DFT results

Crystal, Case, Functional, Remark, Result
silicon vacancy near the interface of ZrO2/SiO2 on the (001) surface of Si, "Si side of interface 1 (upper Si(001) face adjoining SiO2), depth 1.7 Å, site with 4 Si neighbors", DFT-HSE06, one site in one model; this method missed its lab check, "isotropic part of the 29Si hyperfine tensor at the atom with the largest spin, charge state -1 -448.6 MHz"
Si monovacancy in the vicinity of the Si0.75Ge0.25(110)/SiO2 interface with Si0.75Ge0.25 biaxially strained to the Si lattice parameter, "at a depth of 8.7 Å in the Si0.75Ge0.25 from interface 1, with 3 Ge + 1 Si as nearest neighbors", DFT-HSE06, one site in one model; this method missed its lab check, "isotropic part of the 29Si hyperfine tensor at the atom with the largest spin, charge state -1 -426.0 MHz"
"O vacancy near the SiO2/Al0.25Ga0.75N interface, polar faces of Al0.25Ga0.75N", "within amorphous SiO2, 5.6 Å from interface 1 (Al0.25Ga0.75N (0001), metal face, against SiO2), 2 Si neighbours at the site", DFT-HSE06, one site in one model; this method missed its lab check, "isotropic part of the 29Si hyperfine tensor at the atom with the largest spin, charge state +1 -1134.8 MHz"
silicon on the carbon site near the interface of SiO2 with the polar faces of 4H-SiC (model 3), "SiO2 on C-face 4H-SiC(000-1), interface 2, 3.0 Å deep in the 4H-SiC, site with 4 Si neighbours", DFT-HSE06, one site in one model; this method missed its lab check, "isotropic part of the 29Si hyperfine tensor at the atom with the largest spin, charge state +2 -17.8 MHz"
a regular Si-Si bond with added OH near the interface of Si4O5N2 on Si(001), 1.0 Å into the Si from interface 1, DFT-HSE06, one site in one model; its rebonding leaves an atom further out short of a bond; the defect moves or rebonds away from this site; this method missed its lab check, "isotropic part of the 29Si hyperfine tensor at the atom with the largest spin, charge state 0 -100.5 MHz"
Si vacancy near the interface of HfO2/SiO2 on Si0.75Ge0.25(001) pseudomorphically strained to Si, "1.6 Å into the Si0.75Ge0.25 from interface 4, lower (001) Si0.75Ge0.25 surface against SiO2, 4 Si nearest neighbours", DFT-HSE06, one site in one model; this method missed its lab check, "isotropic part of the 29Si hyperfine tensor at the atom with the largest spin, charge state -1 -515.2 MHz"
"N_Si–H near the SiO2-on-Si(001) interface, model 2", "depth in a-SiO2 = 0.8 Å, relative to interface 1", DFT-HSE06, one site in one model; its rebonding leaves an atom further out short of a bond; its depth differs with its charge; this method missed its lab check, "isotropic part of the 29Si hyperfine tensor at the atom with the largest spin, charge state +1 -427.4 MHz"
an O vacancy near the interface of amorphous SiO2 on β-Ga2O3(010), "5.8 Å into the amorphous SiO2 from interface 1, at a site bonded to 2 Si", DFT-HSE06, one site in one model; this method missed its lab check, "isotropic part of the 29Si hyperfine tensor at the atom with the largest spin, charge state +1 -1108.0 MHz"